Simulation summary

Formula, Symmetry, Theory, Modulus of rigidity (G) [GPa], Young's modulus [GPa], observed
Ce3CoC4, No. 2, r²SCAN, 40, 104, -
NaCuZrSe3, Pnma, r²SCAN, 18, 46, -
MnB4, No. 58, r²SCAN, 263, 601, -
Ag2CuSbTe4, No. 121, r2SCAN+rVV10, 12, 33, -
BaSr4O5, R-3m, r2SCAN+rVV10, 55, 138, -
Pr6Ni2N, No. 12, r²SCAN, 19, 50, -
NaGe3SbTe5, R3m, r2SCAN+rVV10, 24, 60, -
rutile FeF2, No. 136, r²SCAN, 35, 95, -
Nd3AsSe2, No. 71, r2SCAN+rVV10, 44, 111, -
SrHf3N4, No. 194, r²SCAN, 146, 357, -
ScNbGaC, No. 187, r²SCAN, 95.7, 234, -
Sc4PSe3, No. 65, GGA-PBEsol, 53, 134, -
ThSiTe, No. 139, r²SCAN, 44, 111, -
MnNi3Ge2, No. 194, r²SCAN, 57, 152, -
RbLiZn2O3, No. 136, r²SCAN, 38, 98, -
zinc-blende CoO, F-43m, r2SCAN+U, 37, 102, "CoO (Fm-3m): shear modulus 71.3 GPa (298 K); CoO (cubic, Fm-3m): Young's modulus 186 GPa (polycrystal, 293 K, isotropic average from single-crystal data)"
BaScPd2, No. 59, r2SCAN+rVV10, 17, 46, -
FeAsO4, Imma, r2SCAN+U, 52, 132, -
VW, Pm-3m, r²SCAN, 60, 168, -
SiTeS, No. 14, r2SCAN+rVV10, 7, 18, -
InAl2P3, No. 9, r2SCAN+rVV10, 45, 114, -
Sr2Cu6P5, No. 139, r²SCAN, 57, 143, -
VTc2Si, No. 225, r²SCAN, 125, 326, -
Ca2PtGe3, No. 191, r²SCAN, 45, 111, -
zincospiroffite (Zn2Te3O8), -, r²SCAN, 21, 54, -
MgIn2GeN4, No. 31, r2SCAN+rVV10, 70, 183, -
ordered Hf0.75Zr0.25C, No. 221, r²SCAN, 189, 449, -
Tb4Zn3Al, No. 47, r²SCAN, 37, 93, -
FeVO4, Cmcm, r2SCAN+U, 57, 143, -
SrNiAl4, No. 51, r²SCAN, 50, 116, -
SnSiTe3, No. 12, r2SCAN+rVV10, 13, 33, -
CdGaSbS, No. 31, r²SCAN, 26, 68, -